DFT results

At the DFT-HSE06 level, V_As close to the interface of Al2O3 and As-terminated GaAs(001) (3.6 Å into the GaAs from interface 1, the upper As-terminated (001) face of GaAs against Al2O3, at a site bonded to 4 Ga, Fermi level at the VBM of GaAs, against grey As) (remark: one site in one model; the defect moves or rebonds away from this site; not checked against measurements) shows a defect formation energy in charge state 0 of 3.18 eV.

According to DFT-HSE06, substitutional Cr on the Hf site in ordered Hf0.5Zr0.5O2 (Pc) (spin state with total moment 3 μB for defect charge -1 and 4 μB for defect charge -2) (remark: the host also self-traps holes; such barriers missed their lab check, and real ones can be far lower) has a classical barrier for hole capture at charge state -2 (configuration-coordinate diagram) of 2.02 eV and an activation barrier for capture of a hole at charge -2, Marcus model of 1.34 eV.

According to PBEsol ΔSCF on r2SCAN+rVV10 geometries, a surface Si atom (bonded to 3 N, and to F of the adsorbate; 0.1 Å above the adsorbate-free surface's top heavy atom) beside intact adsorbed HF on bare β-Si3N4(10-10) (coverage 0.76 per nm²) (remark: its lab check passed, but had no case like this; at best metastable, as a reacted form is lower) has a Si 2p3/2 binding energy (referenced to the vacuum level of the adsorbate-free surface, calibrated to one measured line) of 108.47 eV and a silicon 2p3/2 core-electron binding energy shift (ΔCEBE) from the same level in the substrate of 1.20 eV.

According to r2SCAN ΔSCF on r2SCAN+rVV10 geometries, a surface Hf atom (bonded to 6 O, and to Cl of the adsorbate; 3.1 Å below the adsorbate-free surface's top heavy atom) beside intact adsorbed Si2Cl6 on amorphous HfO2 with 6.7 OH per nm² (coverage 0.84 per nm²) (remark: its lab check passed, but had no case like this; one small patch, and a learned potential made the glass; its calibration, in a metal, may not carry over; at best metastable, as a reacted form is lower; less sure for a transition metal in a compound) has a Hf 4f7/2 binding energy (referenced to the vacuum level of the adsorbate-free surface, calibrated to one measured line) of 21.07 eV.

At the rev-vdW-DF2 level, the band of the C-H stretch of CH bonded to three C (5 modes per cell) at the reacting site before the step C-H* + Hf(NMe2)4 → C-Hf(NMe2)3* + HNMe2 on diamond(111), with one H on each top C atom (0.9 nm² cell) shows an average length of the stretching bonds of 1.115 angstrom.

At the r2SCAN on HSE06 geometries level, a H interstitial defect neighboring substitutional Ag in Si (charge 0, spin 1, about C3v symmetry, nucleus: Si with 4 Si at 2.33 to 2.36 Å, 2.33 Å from the atom with the most spin, mean of 6 alike) (remark: not fully relaxed; the isotropic part lacks core polarization) shows an isotropic ²⁹Si hyperfine parameter A_iso of -3.21 MHz and a ²⁹Si dipolar hyperfine coupling T (A∥ = a_iso + 2T) of -1.54 MHz.

At the PBE0-D3(BJ)/SMD//B3LYP-D4 level, breaking of the Si-N bond of SiF2-NH in the cyclic cluster SiF2NH(SiH2NH)3 (Si3N4 model) by the F⁻ anion in aqueous medium (microsolvated by 3 extra waters, 1 mol/L etchant, associative route) (remark: this method missed its lab check) shows a Gibbs free energy of TS3 (Si-F bond formation) relative to the separated reactants at 25 °C of 63.7 kJ mol⁻¹, a Gibbs free energy change from the separated reactants to the fourth intermediate (an adduct) at 25 °C of 18.1 kJ mol⁻¹, a TS4 Gibbs energy ΔG referenced to the separate reactants at 25 °C (Si–N bond rupture) of 32.0 kJ mol⁻¹ and a product-complex free energy at 25 °C, referenced to the free reactants of -25.9 kJ mol⁻¹.

At the harmonic transition-state theory on RPBE//rev-vdW-DF2 level, the reaction Al(EtCp)I2* → Al(EtCp)I* + I* on Al/Co-terminated CoAl(110) (remark: an adsorbate's ring lies on the surface, and has nearly left its metal; the barrier may be far too high, as the path may not begin at the reactant's lowest pose) shows a log10 of the reverse rate constant in s⁻¹ at 300 °C, per site at unit coverages of 1.9.

At the DFT-PBEsol level, wurtzite ZnO with Sc on 12.5% of the cation sites and compensating vacancies on 6.25% of the cation sites (stress-free, one quasi-random Zn39Sc6O48 cell, uniform polarization reversal through the layered hexagonal structure) (remark: not checked against measurements) shows a ferroelectric switching barrier of 54.6 meV per formula unit and an E_reversed − E_initial (dopants fixed in place) of 16.6 meV per formula unit.

At the r2SCAN-D4//ωB97X-D3(BJ) level, the reactant complex of the gas-phase ligand exchange Rh(EtCp)(cod) + Al(CH3)3 → Rh(CH3)(cod) + Al(EtCp)(CH3)2 (singlet; cod: 1,5-cyclooctadiene) (remark: not checked against measurements) shows a H_rel (298 K, separated reactants as zero) of -43.6 kJ mol⁻¹.

According to DFT-r2SCAN, interstitial O near the Al2O3/Al0.25Ga0.75N(0001) interface (4.8 Å into the Al0.25Ga0.75N from interface 1, the Ga face, (0001), of Al0.25Ga0.75N against Al2O3, bonded to 2 Al + 2 Ga at charge +2, bonded to 3 Al at charge -2) (remark: one site in one model; shallow levels aren't counted; includes a wider rearrangement of the stack; the defect moves or rebonds away from this site) has an energetically favoured charge state with EF at the top of the Al0.25Ga0.75N valence band of 2 e and a lowest-energy charge state with the Fermi level at the Al0.25Ga0.75N CBM of -2 e.

According to r2SCAN+rVV10, initially bare α-Al2O3(0001) with 10.2 × 10¹⁴ O atoms/cm² each replaced by 2 F (lateral cell area of 1.37 nm²) (remark: a rebuilt layer, which a real surface needn't reach) has a Bader charge before modification (mean), lifted surface Al bonded to 5 added F of 2.55 e and a final mean Bader charge on lifted surface Al with 5 bonds to added F of 2.64 e.

At the HSE06+D3(BJ)//r2SCAN+rVV10 level, a C adatom on bare InAs(110) (remark: not checked against measurements; the adatom is metastable, as it's lower once it enters or rearranges the surface) shows an energy of adsorption from the free atom (negative for stable adsorption) of -3.476 eV.

According to RPBE//rev-vdW-DF2, the elementary step cyclo[C(O)CCH2CHCCCH2CH2]* + O* -> cyclo[C(O)CCHCHCCCH2CH2]* + OH* on the Ir(100) surface (remark: not checked against measurements) has a reaction energy E_rxn, non-interacting separate adsorbates of -0.14 eV.

According to LAK on r2SCAN geometries, an O atom (bonded to 2 In, 1 Ga and 1 Zn; 3.84 Å from the defect) at an O vacancy holding one H (charge -1; as H on metal; the missing O was bonded to 1 In and 3 Zn; nearest metals Zn at 1.7 Å, Zn at 1.9 Å, In at 2.0 Å, Zn at 2.1 Å and Zn at 3.3 Å) in amorphous phase of In-Ga-Zn-O with 3:1:2 cation stoichiometry (remark: such values missed their lab check; a learned potential made the glass; it may ionize in a larger cell; metals trap two of the electrons, and in HSE06 such forms are almost never as stable as charge +1) has a C_Q(¹⁷O) of 2.70 MHz.

At the DFT-r2SCAN level, Cd on Al's site at the Al core of the 30° Shockley partial in AlP (F-43m) (Burgers vector 1/6⟨112⟩, line along ⟨110⟩, glide plane (111), core structure: glide set, with its core atoms paired along the line, one defect per 15.5 Å of line) (remark: not checked against measurements; includes the potential of a charged line, which depends on the cell) shows a (+1/-1) transition level above the bulk valence band maximum for the defect at the dislocation core of 1.54 eV.

According to rev-vdW-DF2, SiHCl2 adsorbed on a silicon-terminated TaSi2(10-12) slab precovered with 6.5 iodine atoms per nm² (simulation cell of 1.53 nm² in the surface plane) (remark: the surface itself rearranges; the layer rearranges into a higher form than its reference, and a lower one may exist; an adsorbed state may be short-lived; the search may have missed a lower arrangement of the layer) has a net Bader charge of the adsorbate of -0.19 e, a ΔΦ (after minus before adsorption) of -0.02 eV and an ω_max of the adsorbate (harmonic) of 2116 cm^-1.

At the rev-vdW-DF2 level, the band of the C-C stretch of CH bonded to two C and two Ru (mixed with the bend of CH bonded to two C and Ru; the higher in wavenumber of 2 such; one mode per cell) at the reacting site after the step RuCp2 → C10H9Ru* + H* (RuCp2 dissociates at a C-H bond of a ring) on bare Ru(0001) (1.0 nm² cell) (remark: not checked against measurements; the product may have lower forms) shows a per-cell infrared absorption intensity for light polarized normal to the surface of 0.0 km/mol.

At the DFT-r2SCAN level, a threefold-coordinated Si atom (O_3≡Si•) near the interface of SiO2 on Si(001) (model 3) (3.6 Å into the amorphous SiO2 from interface 2, total charge 0, reaction: Si-H + NH3 → Si-NH2 + H2) (remark: one path at one site in one model; not checked against measurements) shows a TS energy vs. isolated neutral passivated site + NH3(g) of 1.39 eV.

According to RPBE//r2SCAN+rVV10, the reaction Ca(HCOO)2* → Ca vacancy + Ca(HCOO)2(g) at a top Ca atom (originally bonded to 7 F) on (111) CaF2 surface (lateral cell area of 1.52 nm²) (remark: not checked against measurements) has an E_des of the etch product of 3.27 eV.

At the r2SCAN+rVV10 level, an N atom (bonded to 2 C and Ti, and to Zr of the surface; N-C 1.47 Å, N-Ti 2.05 Å, N-surface Zr 2.38 Å) of intact adsorbed Ti(NMe2)4 on hydroxylated (-111) surface of monoclinic ZrO2 with 4.5 bridging OH groups per nm² (adsorbed at an areal density of 0.75/nm²) (remark: a bond of the surface opens) shows a perpendicular height above the outermost heavy atom of the adsorbate-free substrate of 0.9 angstrom.

According to r2SCAN with semicore states, an O atom (bonded to 3 In and 1 Zn at 2.00 to 2.28 Å) in amorphous phase of In-Ga-Zn-O with 2:1:3 cation stoichiometry (quenched sample no. 7, free of defects) (remark: such values missed their lab check; a learned potential made the glass) has a C_Q(¹⁷O) of -1.84 MHz.

At the rev-vdW-DF2 level, the reaction SiH3CH3* → CH3* + SiH3* on Si-terminated C54-TiSi2(111) precovered with 10.3 CH3 per nm² (simulation cell of 1.36 nm² in the surface plane) (remark: the layer has a lower arrangement that the search missed; the surface itself rearranges; counts from the reactant's rearranged layer; may include a further rebuilding of the surface; the barrier may be too low, as DFT didn't follow the whole path) shows a C-Si separation at the saddle point for the dissociating bond of 2.53 angstrom, an absolute value of the transition-state imaginary frequency, frozen slab of 440 cm^-1, a net adsorbate charge at the transition state from Bader analysis of -0.29 e and a zero-point energy contribution to the forward activation barrier of -0.09 eV.

According to ωB97M-V/C-PCM//B3LYP-D4, HF2⁻ + NH4⁺ cleavage of the B-O bond, borosilicate glass cluster model B(OH)2-OSi(OH)3, in water (with 3 extra water molecules treated explicitly, 1 mol L⁻¹ preassembled etchant, via an associative pathway) (remark: this method missed its lab check) has a G(first intermediate, adduct) − G(separated reactants) at 25 °C of 6.7 kJ mol⁻¹.

According to DFT-r2SCAN, substitutional Ti on the Mg site neighboring substitutional B on the Mg site in MgO (charge +1, C1 symmetry, local vibrational mode: the highest of 4, mainly a stretch of O-B) (remark: its lab check passed, but had no case like this) has a vibrational frequency in the harmonic approximation of 1178 cm^-1, a harmonic vibrational frequency with the defect's ¹¹B replaced by ¹⁰B of 1221 cm^-1 and a harmonic frequency ω with an O atom 1.39 Å away from the defect's B labeled as ¹⁸O instead of ¹⁶O of 1167 cm^-1.

According to DFT-HSE06, a W vacancy neighboring substitutional P on the Se site in 2H-WSe2 (2H polytype, at the measured lattice, charge -1, Cs symmetry, local vibrational mode: the 2nd highest of 2) (remark: the ground state's spin is unsure) has a vibrational frequency in the harmonic approximation of 338 cm^-1.

At the r2SCAN ΔSCF level, an O atom (bonded to 2 Hf at 2.05 to 2.30 Å and 2 Zr at 2.10 to 2.46 Å; 2.5 Å from the defect's centre; 4.1 Å into the orthorhombic Hf0.5Zr0.5O2 from the electrode's outer plane that the polarization points away from) at an O vacancy (4.0 Å into the orthorhombic Hf0.5Zr0.5O2 from the electrode's outer plane that the polarization points away from) in a stack of orthorhombic-phase Hf0.5Zr0.5O2 with TiN(111) top and bottom electrodes and 5.6 O atoms added per nm² (remark: atoms' shifts narrowly missed their lab check; one small model of the interface; the oxide has a head-to-head domain wall) shows a defect-induced shift in the O 1s binding energy of the same atom of -0.05 eV.

At the DFT-r2SCAN level, V_O near the interfaces of a HfO2/SiO2 bilayer on Si(001) (d = 3.6 Å on the amorphous HfO2 side of interface 3 (second SiO2/HfO2 interface), coordinated by 3 Hf) (remark: one site in one model; not converged with the cell's size; a lower structure may be missing; the same calculation in HSE06 missed its lab check) shows an Et − Ev (+2/0), Si of 0.32 eV.

At the DFT-r2SCAN level, InP (F-43m) at a substitutional Pb doping level of 3.1×10²⁰ cm⁻³ (In-site dopant fraction x = 1.56%) (neutral dopant repeated periodically, cell clamped at the dopant-free r2SCAN+rVV10 lattice, SO coupling ignored) (remark: not checked against measurements) shows a magnetic moment per dopant atom of 0.92 μ_B, an atom-resolved magnetic moment M(Pb) of 0.13 μ_B and a mag. moment on the atoms bonded to Pb of 0.40 μ_B.

According to rev-vdW-DF2, the band of the bend of CH bonded to two C and Ru (the 5th highest in wavenumber of 6 such; 2 modes per cell) at the reacting site after the step RuCp2 → Ru(C5H5)* + C5H5* on bare aluminum (111) substrate (lateral cell size 1.1 nm²) (remark: such values missed their lab check in r2SCAN+rVV10; the product may have lower forms) has an intensity-weighted harmonic frequency ΣI_iω_i/ΣI_i of 859 cm^-1.

At the HISS level, H interstitial (H_i) near the interface, nitrided SiO2 on 4H-SiC polar faces (4.7 Å into the 4H-SiC from interface 2, the C face, (000-1), of 4H-SiC against nitrided SiO2, bonded to 1 C at charge +1, bonded to 4 Si at charge -1) (remark: one site in one model; its depth differs with its charge; the same calculation in HSE06 missed its lab check) shows an effective correlation energy U (negative for negative-U behavior), charge state 0 of -1.16 eV.

According to DFT-r2SCAN, an O atom (bonded to 2 Ga and 1 Zn; 3.98 Å from the defect) at an O vacancy (charge +2; the missing O was bonded to 2 Ga and 1 Zn; nearest metals Zn at 2.2 Å, Ga at 2.4 Å, Ga at 2.9 Å, Zn at 3.3 Å and Ga at 3.3 Å) in amorphous Ga-Zn mixed oxide with a molar Ga-to-Zn ratio of 5:1 (remark: such values missed their lab check; a learned potential made the glass; includes a lasting rearrangement of the glass) has a C_Q(¹⁷O) of 4.65 MHz and a quadrupolar asymmetry parameter ηQ of 0.86.